The (100) facet of scandium nickel carbide (Sc3NiC4) (Immm) (5.1 Å slab) was studied in MACE-MPA-0 (machine-learned potential), where its surface energy γ equals 2.03 J/m2.
A neutral Cu vacancy in Ba4Cu3O6Se (Im-3m) (28-atom cell) was studied in HSE06, where its D(E) averaged from about 0.4 eV below to about 0.4 eV above EF equals 0.060 states/eV per atom.